At the PBEsol (partly with r2SCAN force constants) + T-matrix and Boltzmann transport level, a B substitutional on O in wurtzite beryllium monoxide (-3 charge state, excluding phonon scattering by free carriers, isotropic average) (remark: the same calculation in r2SCAN missed its lab check on dopants that give free carriers; the defect's scattering is probably a little low) shows a 300 K lattice thermal conductivity at a defect density of 1E17 cm-3 of 370 W/(m·K), a phonon heat conductivity for 1 × 10¹⁸ defects per cubic centimetre at 300 K of 362 W/(m·K), a 300 K lattice thermal conductivity at a defect density of 1E19 cm-3 of 301 W/(m·K), a k_ph (300 K, defect conc. 1e20 cm⁻³) of 145 W/(m·K) and a phonon thermal conductivity at 300 K and a defect density of 1 × 10²¹ cm⁻³ of 50.7 W/(m·K). According to r2SCAN + T-matrix and Boltzmann transport, Mn on Hf's site in monoclinic HfO2 (P21/c) (charge -2, 5 unpaired electrons, no free-carrier scattering, 1e20 defects/cm³, averaged over directions) (remark: this method missed its lab check on dopants that give free carriers; the defect's scattering is probably a little low; leaves out scattering by the defect's spin or reorientation; the host's anharmonic force constants fit less well than usual) has a lattice thermal conductivity κ_L at 300 K including only the force-constant perturbation of the defect of 10.6 W/(m·K). At the HSE06 (partly with r2SCAN force constants) + T-matrix and Boltzmann transport level, interstitial Mg in rutile GeO2 (P42/mnm) (charge +2, no free-carrier scattering, 1e20 defects/cm³) (remark: the same calculation in r2SCAN missed its lab check on dopants that give free carriers; the defect's scattering is probably a little low) shows a 300 K lattice thermal conductivity k_⊥c of 25.7 W/(m·K) and a lattice thermal conductivity along the c axis at 300 K of 49.8 W/(m·K). According to r2SCAN + T-matrix and Boltzmann transport, F on Se's site in zinc-blende ZnSe (F-43m) (charge +1, F relaxed off the site, no free-carrier scattering, 1e20 defects/cm³) (remark: this method missed its lab check on dopants that give free carriers; the defect's scattering is probably a little low; rough, as a distortion around the defect is nearly unstable) has a lattice thermal conductivity κ_L at 300 K including only the force-constant perturbation of the defect of 8.68 W/(m·K). At the r2SCAN + T-matrix and Boltzmann transport level, As on O's site in rutile SnO2 (P42/mnm) (charge +5, As relaxed off the site, like an interstitial beside a vacancy, no free-carrier scattering, 1e20 defects/cm³, averaged over directions) (remark: this method missed its lab check on dopants that give free carriers; the defect's scattering is probably a little low; its structure depends on the supercell's size) shows a lattice thermal conductivity κ_L at 300 K including only the force-constant perturbation of the defect of 20.2 W/(m·K). At the r2SCAN + T-matrix and Boltzmann transport level, interstitial Al in beta-Ga2O3 (C2/m) (charge +3, no free-carrier scattering, 1e20 defects/cm³, axes b < c < a) (remark: this method missed its lab check on dopants that give free carriers; the defect's scattering is probably a little low) shows a lattice contribution to the thermal conductivity parallel to a at 300 K of 10.1 W/(m·K), a lattice contribution to the thermal conductivity along [010] at 300 K of 14.5 W/(m·K) and a κ_ph (⊥ ab, T = 300 K) of 12.9 W/(m·K). According to PBEsol (partly with r2SCAN force constants) + T-matrix and Boltzmann transport, an interstitial Ru atom in diamond cubic elemental silicon (neutral defect with 2 unpaired electrons, concentration 1 × 10²⁰ cm⁻³) (remark: the same calculation in r2SCAN missed its lab check; leaves out scattering by the defect's spin or reorientation; from a small supercell, whose images affect the defect strongly) has a 300 K lattice thermal conductivity with phonon MFPs boundary-limited to 20 nm of 10.9 W/(m·K), a 300 K lattice thermal conductivity with phonon MFPs boundary-limited to 100 nm of 18.9 W/(m·K) and a 300 K lattice thermal conductivity with phonon MFPs boundary-limited to 1000 nm of 28.3 W/(m·K). According to r2SCAN + T-matrix and Boltzmann transport, a Ni substitutional on B in c-boron monophosphide (1E20 defects/cc, defect charge +1, free-carrier scattering off) (remark: this method missed its lab check on dopants that give free carriers; rough, as its electronic state depends on the k-points) has a 300 K lattice thermal conductivity with phonon MFPs boundary-limited to 20 nm of 23.6 W/(m·K), a 300 K lattice thermal conductivity with phonon MFPs boundary-limited to 100 nm of 45.5 W/(m·K) and a 300 K lattice thermal conductivity with phonon MFPs boundary-limited to 1000 nm of 67.1 W/(m·K). At the HSE06 (partly with r2SCAN force constants) + T-matrix and Boltzmann transport level, an interstitial B atom in rhombohedral IGZO (#160) (ordered approximant, 1e20 defects/cc, each with charge +3, excl. free-carrier scattering, directional avg.) (remark: the same calculation in r2SCAN missed its lab check on dopants that give free carriers; the defect's scattering is probably a little low; the real, disordered material conducts heat much less well) shows a LTC at 300 K with the defect modelled as massless and altering only the interatomic force constants of 14.4 W/(m·K). According to HSE06 (partly with r2SCAN force constants) + T-matrix and Boltzmann transport, a C substitutional on O in wurtzite zinc monoxide (#186) (off-site C (C_i-vacancy-like), q = +3, spin moment 1 μ_B per defect, n_def = 1×10²⁰ cm⁻³, direction-averaged, carrier scattering not included) (remark: the same calculation in r2SCAN missed its lab check on dopants that give free carriers; the defect's scattering is probably a little low; leaves out scattering by the defect's spin or reorientation; rough, as an atom is too loosely held to be harmonic) has a 300 K lattice thermal conductivity with phonon MFPs boundary-limited to 20 nm of 7.05 W/(m·K), a 300 K lattice thermal conductivity with phonon MFPs boundary-limited to 100 nm of 10.1 W/(m·K) and a 300 K lattice thermal conductivity with phonon MFPs boundary-limited to 1000 nm of 11.7 W/(m·K). According to HSE06 (partly with r2SCAN force constants) + T-matrix and Boltzmann transport, interstitial P in alpha-Al2O3 (R-3c) (charge -1, no free-carrier scattering, 1e20 defects/cm³, averaged over directions) (remark: the same calculation in r2SCAN missed its lab check on dopants that give free carriers; the defect's scattering is probably a little low) has a LTC at 300 K with the defect modelled as massless and altering only the interatomic force constants of 23.7 W/(m·K). According to HSE06 (partly with r2SCAN force constants) + T-matrix and Boltzmann transport, B on Zn's site in ZnTe (F-43m) (charge +1, no free-carrier scattering, 1e20 defects/cm³) (remark: the same calculation in r2SCAN missed its lab check on dopants that give free carriers; the defect's scattering is probably a little low) has a lattice thermal conductivity κ_L at 300 K including only the force-constant perturbation of the defect of 14.2 W/(m·K). At the r2SCAN + T-matrix and Boltzmann transport level, a Bi substitutional on Mg in rock-salt magnesium monoxide (1E20 defects/cc, defect charge +3, free-carrier scattering off) (remark: this method missed its lab check on dopants that give free carriers) shows a LTC at 300 K with the defect modelled solely by its mass difference ΔM of 41.3 W/(m·K). According to r2SCAN + T-matrix and Boltzmann transport, a P substitutional on Si in β-trisilicon tetranitride (P relaxed into a vacancy–P_i-like complex with q = -3, phonon–electron scattering omitted, directional avg.) (remark: this method missed its lab check on dopants that give free carriers; the defect's scattering is probably a little low; may not be converged in the phonon mesh; this method makes the pure crystal's conductivity far too high) has a 300 K lattice thermal conductivity at a defect density of 1E17 cm-3 of 204 W/(m·K), a phonon heat conductivity for 1 × 10¹⁸ defects per cubic centimetre at 300 K of 199 W/(m·K), a 300 K lattice thermal conductivity at a defect density of 1E19 cm-3 of 162 W/(m·K), a k_ph (300 K, defect conc. 1e20 cm⁻³) of 84.2 W/(m·K) and a phonon thermal conductivity at 300 K and a defect density of 1 × 10²¹ cm⁻³ of 34.2 W/(m·K). According to HSE06 (partly with r2SCAN force constants) + T-matrix and Boltzmann transport, a Sr substitutional on In in zinc-blende indium monophosphide (#216) (1E20 defects/cc, defect charge -1, free-carrier scattering off) (remark: the same calculation in r2SCAN missed its lab check on dopants that give free carriers; the defect's scattering is probably a little low) has a lattice thermal conductivity κ_L at 300 K including only the force-constant perturbation of the defect of 23.6 W/(m·K). According to r2SCAN + T-matrix and Boltzmann transport, a Nb substitutional on In in zinc-blende indium monoarsenide (q = +1, S = 1/2, n_def = 1 × 10²⁰ cm⁻³, no scattering by free electrons or holes) (remark: this method missed its lab check on dopants that give free carriers; the defect's scattering is probably a little low; leaves out scattering by the defect's spin or reorientation; the host's gap nearly or wholly closes in this functional; sensitive to a small gap between the defect's levels) has a 300 K lattice thermal conductivity with phonon MFPs boundary-limited to 20 nm of 2.72 W/(m·K), a 300 K lattice thermal conductivity with phonon MFPs boundary-limited to 100 nm of 5.39 W/(m·K) and a 300 K lattice thermal conductivity with phonon MFPs boundary-limited to 1000 nm of 9.90 W/(m·K). At the r2SCAN + T-matrix and Boltzmann transport level, a Sr substitutional on Si in zinc-blende GeSi (ordered structure, neutral defect, Sr relaxed off-site, resembling an interstitial–vacancy pair, defect concentration 1×10²⁰ cm⁻³) (remark: this method missed its lab check; rough, as its electronic state depends on the k-points; the real, disordered material conducts heat much less well; rough, as an atom is too loosely held to be harmonic; sensitive to a small gap between the defect's levels) shows a 300 K lattice thermal conductivity with phonon MFPs boundary-limited to 20 nm of 6.35 W/(m·K), a 300 K lattice thermal conductivity with phonon MFPs boundary-limited to 100 nm of 11.0 W/(m·K) and a 300 K lattice thermal conductivity with phonon MFPs boundary-limited to 1000 nm of 16.0 W/(m·K). At the HSE06 (partly with r2SCAN force constants) + T-matrix and Boltzmann transport level, an interstitial Ti atom in 4H-carborundum (4H, Q = +2, 2 unpaired e⁻, carrier–phonon scattering omitted, trace/3 of the tensor) (remark: the same calculation in r2SCAN missed its lab check on dopants that give free carriers; the defect's scattering is probably a little low; leaves out scattering by the defect's spin or reorientation; from a small supercell, whose images affect the defect strongly) shows a 300 K lattice thermal conductivity at a defect density of 1E17 cm-3 of 471 W/(m·K), a phonon heat conductivity for 1 × 10¹⁸ defects per cubic centimetre at 300 K of 462 W/(m·K), a 300 K lattice thermal conductivity at a defect density of 1E19 cm-3 of 402 W/(m·K), a k_ph (300 K, defect conc. 1e20 cm⁻³) of 232 W/(m·K) and a phonon thermal conductivity at 300 K and a defect density of 1 × 10²¹ cm⁻³ of 94.4 W/(m·K). At the PBEsol (partly with r2SCAN force constants) + T-matrix and Boltzmann transport level, a Cr substitutional on Al in 2H-aluminium nitride (charge state -1, 4 unpaired electrons, free-carrier scattering neglected, defect concentration 1 × 10²⁰ cm⁻³, directionally averaged) (remark: the same calculation in r2SCAN missed its lab check on dopants that give free carriers; the defect's scattering is probably a little low; leaves out scattering by the defect's spin or reorientation; sensitive to a small gap between the defect's levels) shows a 300 K lattice thermal conductivity with phonon MFPs boundary-limited to 20 nm of 27.5 W/(m·K), a 300 K lattice thermal conductivity with phonon MFPs boundary-limited to 100 nm of 54.8 W/(m·K) and a 300 K lattice thermal conductivity with phonon MFPs boundary-limited to 1000 nm of 81.3 W/(m·K).